| formula | case | functional | remark | result |
|---|---|---|---|---|
| Al2SiO5 glass | one Ne atom, at one cell's lowest site, centred 2.49 Å from the nearest atom of the undisturbed glass, closest contact Ne to O 2.69 Å | r2SCAN on r2SCAN+rVV10 geometries | not checked against measurements; a learned potential made the glass; bonds of the glass change; counted from a lower form of the glass | E_sol (vs. free gas, < 0 if bound) 0.14 eV |
| zinc blende ZnSe | point defect F_Se, charge +1, F relaxed off the site, no free-carrier scattering, 1e20 defects/cm³ | PBEsol (partly with r2SCAN force constants) + T-matrix and Boltzmann transport | the same calculation in r2SCAN missed its lab check on dopants that give free carriers; rough, as a distortion around the defect is nearly unstable | mean phonon-defect scattering rate τ⁻¹ at 0.5 THz from the mass perturbation VM alone 0.016 ns⁻¹; mean phonon-defect scattering rate τ⁻¹ at 1 THz from the mass perturbation VM alone 0.28 ns⁻¹; mean phonon-defect scattering rate τ⁻¹ at 1.5 THz from the mass perturbation VM alone 1.9 ns⁻¹; mean phonon-defect scattering rate τ⁻¹ at 2 THz from the mass perturbation VM alone 9.6 ns⁻¹; mean phonon-defect scattering rate τ⁻¹ at 3 THz from the mass perturbation VM alone 21 ns⁻¹ |
| amorphous In-Ga oxide (In:Ga = 1:5) | O atom (bonded to 1 In and 2 Ga; 3.99 Å from the defect) (the lower in coupling of 2 such) at interstitial H (charge +1; as a hydroxyl; nearest metals Ga at 2.4 Å, Ga at 2.6 Å, Ga at 2.7 Å, In at 2.8 Å and In at 2.9 Å) | HSE06 on r2SCAN geometries | such values missed their lab check; a learned potential made the glass | ¹⁷O quadrupole coupling C_Q (eQV_zz/h) 4.65 MHz |
| aqueous conversion of [AsO2(HPO4)(OH)]²⁻ (tetrahedral, singlet, ligand bound by 1 phosphoryl O, protonated at phosphoryl O) to [AsO(HPO4)(OH)3]²⁻ (trigonal bipyramidal, singlet, ligand bound by 1 phosphoryl O, protonated at phosphoryl O) | balanced by liquid water; ligand, in any protonation state: phosphate | LC-ωPBE-D3(BJ)/SMD//B3LYP-D4 with no outer waters | not checked against measurements | standard ΔG at 25 °C 24.2 kJ/mol |
| amorphous oxide with a metal composition of In:Ga:Zn = 2:1:2 | In atom (neighbours O at 1.99, 2.02, 2.15 and 2.18 Å; nearest metal Zn at 3.09 Å; 1.69 Å from the defect) at an O vacancy (charge +2; the missing O was bonded to 2 In and 1 Zn; nearest metals In at 1.7 Å, In at 2.4 Å, Zn at 2.8 Å, Ga at 3.1 Å and Zn at 3.5 Å) | LAK ΔSCF on r2SCAN geometries | not checked against measurements; a learned potential made the glass; without the cell's charged background, about 0.2 eV higher per unit of positive charge | XPS chemical shift ΔEb of the In 3d level relative to its mean in the defect-free film 0.43 eV |
| oxygen vacancy (V_O) close to the interface between amorphous HfO2 and amorphous Al2O3 | 5.5 Å into the amorphous HfO2 from interface 1, at a site bonded to 3 Hf | TASK | one site in one model; not converged with the cell's size; a lower structure may be missing; the same calculation in HSE06 missed its lab check | +2/0 CTL referenced to the VBM of amorphous HfO2 4.00 eV |
| product complex (PC) for the ligand exchange SiH2ClCH3(g) + Al(CH3)3(g) → SiH2(CH3)2(g) + Al(CH3)2Cl(g) | singlet | PW6B95-D3(BJ)//ωB97X-D3(BJ) | not checked against measurements | ΔH(298 K) relative to separated reactants -110.7 kJ/mol |
| diamond(111), with one H on each top C atom, after replacing 13.7 H per nm² by F | removal of one surface atom as CF(g), 0.88 nm² cell | RPBE//r2SCAN+rVV10 | not checked against measurements; an upper bound | lowest removal energy found among the sites, with any ligands supplied by the surface 8.11 eV |